First-principles data

crystal & space group & theory & remark & formation energy referenced to the Cmm2 phases of In$_3$GaN$_2$As$_2$ and Al$_3$GaN$_2$As$_2$ [meV/atom] \\
\hline
Al$_2$InGaN$_2$As$_2$ & Cmm2 & PBE+D3(BJ) & doubtful: it includes the strain energy of another functional's geometry & 2.877 \\